Relaxed structures from a DFT study of the aqueous cleavage of the B-N bond of B(OH)2-NHBH2 (a cluster model of boron nitride) by water; 3 further explicit waters

They can include metastable forms and fragments. Learned potentials proposed many of the starting structures.

The reactants' complex (2 B, 13 H, 1 N and 6 O atoms, singlet), relaxed in B3LYP-D4 in a continuum of water:
22
pbc="F F F"
B 3.325 -1.101 -0.05
N 2.662 -0.263 -0.958
B 1.233 -0.036 -1.127
O 0.368 -0.684 -0.28
O 0.851 0.813 -2.124
O -1.789 1.367 -2.358
O -2.337 -0.323 -0.297
O -2.326 0.333 2.329
O 0.385 -0.1 2.449
H 2.695 -1.772 0.731
H 4.534 -1.151 -0.06
H 3.244 0.274 -1.6
H -0.599 -0.537 -0.42
H -0.121 0.998 -2.198
H -2.129 0.836 -1.599
H -1.979 2.29 -2.133
H -2.888 -1.11 -0.429
H -2.436 -0.069 0.659
H -1.353 0.213 2.471
H -2.496 1.27 2.508
H 0.497 -0.378 1.512
H 0.656 -0.869 2.974

The products' complex (2 B, 13 H, 1 N and 6 O atoms, singlet), relaxed in B3LYP-D4 in a continuum of water:
22
pbc="F F F"
B 1.291 1.582 -1.802
N 2.035 1.026 -0.765
B -0.027 -1.948 -0.981
O -1.372 -1.819 -1.187
O 0.646 -1.6 0.161
O -0.604 -0.254 2.194
O 0.759 -2.471 -1.988
O -2.882 -0.87 0.852
O 0.472 2.18 1.653
H 1.661 2.611 -2.32
H 0.273 1.035 -2.156
H 1.796 0.128 -0.342
H -1.905 -1.454 -0.434
H 0.119 -1.182 0.883
H -0.424 -0.513 3.11
H -0.237 0.661 2.083
H 2.929 1.403 -0.459
H 0.245 -2.705 -2.775
H -2.15 -0.561 1.437
H -3.375 -0.071 0.611
H 0.939 1.976 0.819
H -0.19 2.846 1.407

An intermediate (2 B, 13 H, 1 N and 6 O atoms, singlet), relaxed in B3LYP-D4 in a continuum of water:
22
pbc="F F F"
B 0.188 -0.603 2.344
N 0.593 -0.469 1.024
B -0.011 -1.07 -0.229
O 1.024 -1.35 -1.202
O -0.901 -2.173 -0.018
O -2.925 0.666 0.727
O 2.712 0.703 -1.755
O 0.496 2.242 -1.435
O -0.928 0.082 -0.928
H 0.773 -0.024 3.234
H -0.763 -1.308 2.62
H 1.388 0.145 0.847
H 0.664 -1.75 -2.007
H -1.319 -2.135 0.854
H -3.725 0.148 0.543
H -2.636 0.368 1.605
H 2.165 -0.1 -1.549
H 3.378 0.744 -1.053
H 1.386 1.812 -1.522
H 0.564 2.82 -0.66
H -1.703 0.318 -0.337
H -0.419 0.935 -1.103

An intermediate (2 B, 13 H, 1 N and 6 O atoms, singlet), relaxed in B3LYP-D4 in a continuum of water:
22
pbc="F F F"
B -1.631 1.415 1.023
N -1.312 0.184 0.31
B -0.475 0.56 -1.18
O -1.32 1.444 -1.927
O -0.199 -0.713 -1.799
O 0.722 1.213 -0.71
O 2.123 0.766 1.59
O 1.174 -2.721 -0.57
O 0.565 -1.536 1.877
H -0.826 1.855 1.796
H -2.674 1.966 0.799
H -0.681 -0.453 0.83
H -2.069 0.998 -2.348
H -0.938 -1.054 -2.323
H 2.108 -2.642 -0.816
H 1.328 1.391 -1.443
H 1.618 0.975 0.765
H 1.891 1.472 2.211
H 0.715 -1.994 -1.061
H 1.168 -0.759 1.904
H 0.848 -2.03 1.073
H -2.135 -0.338 -0.003
